First-principles data

| Crystal | Space group | Theory | Remark | ΔE_mix vs. P42/nmc ZrO₂ and P42/nmc SnO₂ [meV/atom] |
|---|---|---|---|---|
| ZrSn₃O₈ | I4̄2m, tetragonal | SevenNet-0 (machine-learned potential) | doubtful: the cell and its end members may not have kept one structure | -5.455 |